Simulation summary

HSE06 gives Ba4SO3 (No. 215) an energy of mixing from BaO and BaS in the F-43m structure of 53.56 meV/atom.